According to PBE+D3(BJ), an In substitutional on Ta (InTa) in SnTaSe4 (P-3m1, #164) (1-in-4 replacement) has a substitutional energy of 1.0 eV.